[r2SCAN meta-GGA] Mg3CdS4 in P-43m: high-frequency dielectric constant = 4.13, ionic dielectric constant = 2.72, refraction index = 2.03, birefringence δ = 0.000, reflectance R (hν < E_g) = 0.116, electronic polarizability volume = 22.7 Å³ per formula unit